First-principles data

When N_O-N_O in monoclinic O2Zr in P2_1/c, No. 14 (charge -1, spin 1/2, on the O site with 4 Zr at a mean 2.21 Å and the O site with 4 Zr at a mean 2.21 Å, about Ci symmetry, nucleus: O with 4 Zr at 2.15 to 2.30 Å, 2.79 Å from the atom with the most spin, mean of 2 alike) is calculated with HSE06 hybrid DFT (remark: this charge is never the stable one), the a_iso(¹⁷O) is -3.40 MHz, the ¹⁷O dipolar hyperfine coupling T (A∥ = a_iso + 2T) is -2.38 MHz, the ∫(ρ↑ − ρ↓) dV over the atom's Voronoi cell is 0.014 electrons and the integrated p spin density inside the atomic PAW sphere is 0.011 electrons. We ran PBEsol on HSE06 geometries on Pd_Zn in B4 OZn (charge -1, spin 1/2, about Cs symmetry, nucleus: O with 3 Zn at 1.93 Å and 1 Pd at 2.31 Å, 2.31 Å from the atom with the most spin) and found that its a_iso(¹⁷O) is -52.7 MHz, its ¹⁷O dipolar hyperfine coupling T (A∥ = a_iso + 2T) is -14.8 MHz, its eQV_zz/h at the ¹⁷O nucleus is 1.21 MHz and its ∫(ρ↑ − ρ↓) dV over the atom's Voronoi cell is 0.096 electrons. We ran r2SCAN on HSE06 geometries on F on O's site next to Sr on Hf's site in monoclinic HfO2 in P21/c (charge 0, spin 1/2, on the O site with 3 Hf at a mean 2.08 Å, about C1 symmetry, nucleus: O with 1 O at 2.09 Å and 4 Hf at 2.19 to 2.43 Å, 2.09 Å from the atom with the most spin) (remark: this charge is never the stable one; in a test radical the isotropic part was over 25% off the all-electron value) and found that its a_iso(¹⁷O) is -97.3 MHz and its ¹⁷O dipolar hyperfine coupling T (A∥ = a_iso + 2T) is -65.2 MHz. When H_i-Ca_Al in alpha-Al2O3 in R-3c, No. 167 (charge +2, spin 1, about C1 symmetry, nucleus: O with 3 Al at 1.86 to 1.94 Å and 1 Ca at 2.15 Å, 2.15 Å from the atom with the most spin) is calculated with r2SCAN on HSE06 geometries (remark: in a test radical the isotropic part was over 25% off the all-electron value), the a_iso(¹⁷O) is -39.2 MHz and the ¹⁷O dipolar hyperfine coupling T (A∥ = a_iso + 2T) is -31.4 MHz.